* Mo3VS4Te4 (Imm2), neutral Mo vacancy (4-fold site), 24-atom cell, from the pure elements: PET-MAD-S 1.6 (machine-learned potential) (remark: doubtful: it includes the strain energy of another functional's geometry) E_f 4.04 eV
* Y2Rh3PdIn2 (P3m1), neutral Y-on-In antisite (next to 6 Rh), 32-atom cell, from the pure elements: HSE06 (remark: doubtful: it includes the strain energy of another functional's geometry) E_f -0.41 eV
* β-Mn-type Pd3Ag2S, neutral antisite Pd on the S sublattice, 24-atom supercell, referenced to the pure elements: BLYP (remark: doubtful: it includes the strain energy of another functional's geometry) E_f 1.87 eV
* monoclinic Ti5Co6Cu (C2/m), neutral Co vacancy (14-fold site), 24-atom supercell, referenced to the pure elements: r²SCAN E_f 0.90 eV
* rhombohedral Y7CoI12 (R-3), neutral I vacancy (site 1 of 2), 40-atom supercell, referenced to the pure elements: PBEsol (remark: doubtful) E_f 3.27 eV
* rhombohedral Bi2Se3 (R-3c), neutral native Se interstitial, Se-rich case, periodic cell with 30 atoms: HSE06 (remark: doubtful: it includes the strain energy of another functional's geometry) E_f 0.77 eV
* tetragonal Ga2Se3 (I4_1md), neutral Se vacancy (3-fold site), Ga-rich case, periodic cell with 40 atoms: r2SCAN+rVV10 E_f 1.16 eV
* hexagonal Sc2Zn3Al (P6_3/mmc), neutral Zn vacancy, 36-atom supercell, referenced to the pure elements: vdW-DF3-opt1 (remark: doubtful: it includes the strain energy of another functional's geometry) E_f 1.65 eV
* Ti2Ir (I4/mmm), neutral Ir vacancy, 27-atom cell, Ir-rich: r²SCAN E_f 3.04 eV
* In8P7Sb (R3m), neutral In vacancy (site 7 of 8), 48-atom cell, from the pure elements: PBEsol+D3 (remark: doubtful: it includes the strain energy of another functional's geometry) E_f 1.30 eV
* cubic Ba2Sr6Au (Fm-3m), neutral native Ba interstitial, 36-atom supercell, referenced to the pure elements: MACE-MPA-0 (machine-learned potential) E_f 1.68 eV
* monoclinic In2Ga4As5Sb (Pm), neutral antisite Ga on the As sublattice (site 3 of 5), 48-atom supercell, referenced to the pure elements: PET-OMAD-S (machine-learned potential) E_f 1.46 eV